Simulation summary

crystal & theory & migration barrier [eV] \\
\hline
Se jump along Si(0)-Si(II)-O in model C of the Si(110)–SiO₂ interface (entry no. 10, Si-Si distance 2.40 Å, Si-O-Si angle 135°) & HSE06 hybrid DFT & 1.75 \\